First-principles data

| compound | space group | method | volume [Å³/atom] |
|---|---|---|---|
| Ga7InN8 | Cmmm, no. 65 | PET-MAD-S 1.6 (machine-learned potential) | 9.8 |